DFT results

[rev-vdW-DF2] cyclo[CH(SiCl2)CHCHCHCH] adsorbed on Si-terminated C49-TiSi2(021) (axes a < c < b): shortest bond from adsorbate Si to surface Ti = 2.68 Å, shortest bond from adsorbate Si to surface Si = 2.74 Å, shortest bond from adsorbate C to surface Si = 2.01 Å, Cl-Si bond length within the adsorbate = 2.12 Å, Si-C bond length within the adsorbate = 1.92 Å, longest C-C bond length within the adsorbate = 1.54 Å
[ωB97M-V//ωB97X-D3(BJ)] gaseous ZnMe(hfac), name: (hexafluoroacetylacetonato)(methyl)zinc (remark: not checked against measurements): vertical ionization energy = 10.02 eV, adiabatic ionization energy = 9.51 eV, vertical electron affinity = 1.23 eV, adiabatic electron affinity = 1.77 eV, anion vertical detachment energy = 2.21 eV
[DFT (LDA)] polar orthorhombic (Pca21) ZrO2 with Y on 6.25% of the cation sites, compensating vacancies on 1.56% of the O sites and uncompensated vacancies on 1.56% of the O sites, stress-free, one quasi-random Zr30Y2O62 cell, uniform polarization reversal through the tetragonal structure (remark: not checked against measurements): switching barrier = 34.4 meV per formula unit, energy of the reversed state relative to the start, with the dopants left in place = 20.8 meV per formula unit, spontaneous polarization (half the charge switched along c) = 50.5 μC/cm²
[r²SCAN+rVV10] β-Si3N4(0001) with 6.0 NH2 and 6.0 NH per nm², Ga atom (bonded to 3 C, and to N of the surface) of intact adsorbed GaMe3, coverage 0.67 per nm²: bond length Ga-C = 1.99 Å, bond length Ga-N (to the surface) = 2.14 Å, height above the adsorbate-free surface's top heavy atom = 2.1 Å